compound	symmetry	system	theory	remark	energy of substitution [eV]
AlGaCoFe	P4mm	substitutional Si on the Ga site, 1/8 substitution	MACE-MPA-0 (machine-learned potential)	-	-0.77
cubic Ag2O	-	substitutional P on the O site, 1/8 substitution	PBE	doubtful: it includes the strain energy of another functional's geometry	1.25
molybdenite (MoS2)	P63/mmc	substitutional Re on the Mo site, 1/8 substitution	PBE+D3(BJ)	-	1.86
B20 CoGe	P213	substitutional Pt on the Co site, 1/16 substitution	RPBE	doubtful: it includes the strain energy of another functional's geometry	0.04
NiPdSi	P31m	substitutional Sn on the Si site (next to 3 Ni and 6 Pd), 1/9 substitution	LDA	-	1.20
LaBa2SbO6	R-3	substitutional Zn on the La site, 1/4 substitution	BLYP	doubtful: it includes the strain energy of another functional's geometry	7.44
MoWS3Se	P3m1	substitutional Re on the Mo site, 1/4 substitution	rVV10	doubtful: it includes the strain energy of another functional's geometry	1.82
Ge2Si	P21/m	substitutional As on the Si site, 1/8 substitution	LDA	doubtful	0.38
SnTiSe4	P3m1	substitutional Cl on the Se site (site 3 of 4), 1/16 substitution	r²SCAN+D3(BJ)	-	-0.84
Be2Na2O3	P21/c	substitutional Hg on the Na site, 1/8 substitution	PBEsol	-	4.27
Hg3STe2	P3m1	substitutional Ga on the Hg site (next to 4 Te), 1/12 substitution	r²SCAN	-	-0.31
Sn2GeSi5	R3m	substitutional B on the Si site (site 5 of 5), 1/20 substitution	LDA	-	1.04
SnZrSe4	P-3m1	substitutional Bi on the Sn site, 1/4 substitution	revPBE	doubtful: it includes the strain energy of another functional's geometry	0.81
FeI2	P-3m1	Cr substituting for Fe, 1 in 8	PET-OMat-S (machine-learned potential)	doubtful: it includes the strain energy of another functional's geometry	-0.79
CdNaP	P63mc	substitutional Li on the Cd site, 1/8 substitution	PBEsol	-	-0.05
CsAlH4	Pnma	Co substituting for Al, 1 in 4	AM05	doubtful: it includes the strain energy of another functional's geometry	0.07
Ge6SiC	P3m1	substitutional Sn on the Ge site (site 5 of 6), 1/24 substitution	PBE	-	0.71
Mo2SSe3	P3m1	substitutional Sb on the Se site (site 3 of 3), 1/12 substitution	LDA	doubtful: it includes the strain energy of another functional's geometry	1.96
SnSb2Se2Te2	R3m	substitutional Bi on the Te site (site 2 of 2), 1/8 substitution	PET-MAD-S 1.6 (machine-learned potential)	doubtful: it includes the strain energy of another functional's geometry	0.56
PtPdSTe	R3m	substitutional P on the S site, 1/7 substitution	rev-vdW-DF2	-	-0.09
BP	R3m	substitutional Si on the P site, 1/25 substitution	rVV10	doubtful	1.39
Na3As-type Li3P	-	substitutional As on the P site, doped at 1 in 18, biaxially strained by +2% in the (0001) plane	LDA	doubtful: it includes the strain energy of another functional's geometry	-0.08
Fe2Hf	Fd-3m	substitutional Zr on the Hf site, 1/8 substitution	SevenNet-l3i5 (machine-learned potential)	-	0.21
ZrHfAl4C5	Cm	substitutional Cl on the C site (site 5 of 5), 1/15 substitution	PET-OMAD-S (machine-learned potential)	-	-0.83
Ta5NbC6	P2/m	Hf substituting for Ta (site 3 of 3), 1 in 10	PET-OMAD-S (machine-learned potential)	-	-0.92
wurtzite GaN	P63mc	Cd substituting for Ga, 1 in 18	PBEsol	-	3.83
CuSn3O4	P4mm	substitutional Al on the Cu site, 1/4 substitution	rVV10	-	-3.91
CaMg3	Fm-3m	Au substituting for Mg (next to 8 Mg), 1 in 24	PET-OMAD-S (machine-learned potential)	-	-0.77
NiCo2Si6	P-3m1	substitutional In on the Si site (next to 1 Co and 3 Ni), 1/24 substitution	PBEsol	-	1.63
Al2NP	R3m	substitutional Ge on the P site, 1/7 substitution	PBE+D3	doubtful: it includes the strain energy of another functional's geometry	2.15
alpha-SnO	P4/nmm	F substituting for O, 1 in 16	r²SCAN	doubtful: it includes the strain energy of another functional's geometry	0.15
CsCl-type InPd	-	substitutional Ag on the In site, 1/16 substitution	PBE	doubtful: it includes the strain energy of another functional's geometry	0.23